{"formula": "CuGaSe2 (copper gallium selenide)", "sg": "P42/m", "experiment": "CuGaSe2 (chalcopyrite, I-42d): highest zone-centre phonon = 273 cm⁻¹ (single crystal, E mode, Raman)", "xc": "DFT-r2SCAN", "remark": "without LO-TO splitting", "top zone-centre optical mode [cm⁻¹]": 311}
{"formula": "AgAuI2", "sg": "C2/m", "xc": "DFT-PBEsol", "remark": "without LO-TO splitting", "top zone-centre optical mode [cm⁻¹]": 203}
{"formula": "Ga2AlNAs2", "sg": "I-4m2", "case": "external pressure of 10 GPa", "xc": "PET-OMat-S (machine-learned potential)", "remark": "without LO-TO splitting", "top zone-centre optical mode [cm⁻¹]": 493}
{"formula": "KScSe2", "sg": "R-3m", "case": "on the lattice of KScS2", "xc": "r2SCAN+D3(BJ)-ATM", "remark": "without LO-TO splitting", "top zone-centre optical mode [cm⁻¹]": 318}
{"formula": "BeO", "sg": "P42/mnm", "case": "+3% uniaxial strain along [100]", "experiment": "unstrained BeO (bromellite, P63mc): highest zone-centre phonon = 1097 cm⁻¹ (Raman)", "xc": "DFT-PBEsol", "remark": "without LO-TO splitting", "top zone-centre optical mode [cm⁻¹]": 962}
{"formula": "YTi2InC", "sg": "P4/mmm", "xc": "N12", "remark": "without LO-TO splitting", "top zone-centre optical mode [cm⁻¹]": 619}
{"formula": "InAl3Bi4", "sg": "P3m1", "case": "in the InAl3Sb4 lattice", "xc": "DFT-PBEsol", "remark": "without LO-TO splitting", "top zone-centre optical mode [cm⁻¹]": 316}
{"formula": "half-Heusler TiPtGe", "sg": "F-43m", "case": "-1.6% biaxial strain in the (001) plane", "xc": "PET-OMat-S (machine-learned potential)", "remark": "without LO-TO splitting", "top zone-centre optical mode [cm⁻¹]": 242}
{"formula": "InGa2AlAs4", "sg": "Amm2", "xc": "DFT-PBEsol", "remark": "without LO-TO splitting", "top zone-centre optical mode [cm⁻¹]": 348}
{"formula": "TaCo5", "sg": "Cmmm", "xc": "DFT-r2SCAN", "remark": "without LO-TO splitting", "top zone-centre optical mode [cm⁻¹]": 281}
{"formula": "CsSrH2F", "sg": "P4/mmm", "case": "external pressure of 1.5 GPa", "xc": "DFT-PBEsol", "remark": "without LO-TO splitting", "top zone-centre optical mode [cm⁻¹]": 1155}
{"formula": "NbAu2Ag", "sg": "P4/mmm", "xc": "PET-OMAD-S (machine-learned potential)", "remark": "without LO-TO splitting", "top zone-centre optical mode [cm⁻¹]": 193}
{"formula": "CaTiIrIn", "sg": "F-43m", "xc": "DFT-PBEsol", "remark": "without LO-TO splitting", "top zone-centre optical mode [cm⁻¹]": 267}
{"formula": "Mg5ScPd3Zn3", "sg": "Imm2", "xc": "DFT-PBEsol", "remark": "without LO-TO splitting", "top zone-centre optical mode [cm⁻¹]": 288}
{"formula": "ScAuSe2", "sg": "R3m", "xc": "DFT-r2SCAN", "remark": "without LO-TO splitting", "top zone-centre optical mode [cm⁻¹]": 279}
{"formula": "GeSc2STe3", "sg": "R3m", "case": "(0001) in-plane biaxial strain of -0.5%", "xc": "rVV10", "remark": "without LO-TO splitting", "top zone-centre optical mode [cm⁻¹]": 269}